Computed values

compound & space group & theory & remark & magnetic moment [Bohr magnetons per atom] \\
\hline
LiYNi$_{2}$Ge$_{2}$ & #26 & DFT (r2SCAN) & - & 0.0 \\
Y$_{3}$ScO & #221 & r2SCAN+rVV10 & - & 0.0 \\
LiCo$_{3}$O$_{6}$ & #12 & DFT (r2SCAN) & - & 0.0 \\
Ag9GaSe6 & P213 & r2SCAN+rVV10 & - & 0.0 \\
BaAgSF & #129 & DFT (r2SCAN) & - & 0.0 \\
BaMg$_{2}$F$_{6}$ & #123 & DFT (r2SCAN) & - & 0.0 \\
Nb3Au & Pm-3n & r2SCAN+rVV10 & the magnetic order is undecided & 0.2 \\
BiInTe2 & R-3m & r2SCAN+rVV10 & - & 0.0 \\
NaBiF6 & R-3 & r2SCAN+rVV10 & - & 0.0 \\
Hf2MnIr & Fm-3m & DFT-PBEsol & - & 0.0 \\
Sc$_{2}$TiPt$_{3}$ & #123 & r2SCAN+rVV10 & - & 0.0 \\
La3TlN & Pm-3m, #221 & r2SCAN+rVV10 & - & 0.0 \\
TiV & P21/m & DFT-PBEsol & - & 0.0 \\
Ti$_{4}$CuGa$_{5}$ & #83 & DFT (r2SCAN) & - & 0.0 \\
La$_{3}$Ni$_{13}$B$_{2}$ & #191 & DFT (r2SCAN) & the magnetic order is undecided & 0.0 \\
SnSb$_{2}$Te$_{3}$ & #164 & DFT (r2SCAN) & - & 0.0 \\
HfMnNi6 & P63/mmc & DFT (r2SCAN) & - & 0.7 \\
TiO(SO4) & C2/c & DFT (r2SCAN) & - & 0.0 \\
Tl3BSe3 & P21/m & DFT (r2SCAN) & - & 0.0 \\
Zr$_{2}$Nb$_{2}$C$_{3}$ & #166 & DFT (r2SCAN) & - & 0.0 \\
Ag$_{4}$In$_{4}$PoO$_{4}$(SeO$_{4}$)$_{7}$ & #8 & r2SCANh & - & 0.0 \\
La2C & R-3m & DFT (r2SCAN) & - & 0.0 \\
half-Heusler NiZnSb & - & DFT (r2SCAN) & - & 0.0 \\
DyRe2 & P63/mmc & DFT (r2SCAN) & 4f moments left out & 0.0 \\
BaLa2MnO5 & P4/mbm & DFT (r2SCAN) & - & 0.3 \\
chalcopyrite AgGaSe$_{2}$ & - & HSEsol & - & 0.0 \\
Sr$_{6}$BiFe(BO$_{3}$)$_{6}$ & #148 & DFT (r2SCAN) & the magnetic order is undecided & 0.2 \\
Mg$_{2}$NbN$_{3}$ & #63 & HSE06+D3 & - & 0.0 \\
PrTi6Sb7O24 & P1 & DFT (r2SCAN) & 4f moments left out & 0.0 \\
HfPdAu$_{2}$ & #59 & DFT (r2SCAN) & - & 0.0 \\
Ti12Ga8N3 & R32 & DFT (r2SCAN) & - & 0.0 \\
Ag$_{2}$MgSiS$_{4}$ & #31 & DFT (r2SCAN) & - & 0.0 \\